At the PBEsol ΔSCF on r²SCAN+rVV10 geometries level, an N atom (bonded to H, C and Si; accepting an H bond from O) of intact adsorbed SiH2(NHtBu)2 on hydroxylated monoclinic ZrO2(-111) surface (4.5 bridging OH/nm²) (areal coverage of 0.75 per square nanometer) (remark: its lab check passed, but had no case like this; a bond of the surface opens) shows a N 1s BE (vs. E_vac of the adsorbate-free surface, one-point calibration to experiment) of 402.94 eV.
At the rev-vdW-DF2 on r²SCAN+rVV10 geometries level, the reaction Se-Se + H2 → Se-H + H-Se of one molecule with one Se-Se bond in As2Se3 (amorphous) (at one 2.37 Å bond picked for a low product, with the attacked Se bonded to 1 Se and 1 As, and the leaving Se to 1 Se and 1 As at an angle of 97° to the bond) (remark: the same calculation in r2SCAN+rVV10 missed its lab check on reaction energies; a learned potential made the glass) shows a reaction energy relative to the gas-phase molecule and the pristine glass (negative = exothermic) of 0.11 eV.
At the optB88-vdW//rev-vdW-DF2 level, the reaction Ni(acac)2(g) + 3 N2H4(g) → Ni(s) + 6 HCN(g) + 4 CO(g) + 10 H2(g) (acac: acetylacetonate) (remark: this method missed its lab check, putting depositions too far uphill) shows an electronic contribution to the reaction energy of 12.67 eV, a ΔrG at 200 °C, pi = 1 bar for every gas of -0.96 eV, a ΔrG at 300 °C, pi = 1 bar for every gas of -3.21 eV and a ΔrG at 400 °C, pi = 1 bar for every gas of -5.48 eV.
According to rev-vdW-DF2//r²SCAN+rVV10, the etch step *HfF4 + HF(g) → *HfF4-F + H (on 1 O) (HF splitting its H-F bond) on fluorinated (-111) surface of monoclinic HfO2 with 18.3 F atoms per nm² (Hf site with initial d(Hf–O) = 1.96, 1.98, 2.22 Å and d(Hf–F) = 2.01, 2.05, 2.14, 2.34 Å, 1.31 nm² supercell) (remark: not checked against measurements; the surface is metastable, as it has a lower form) has an energy of adsorption before the reaction step (negative if bound) of -0.62 eV and a product energy with respect to the separated reactants of 0.70 eV.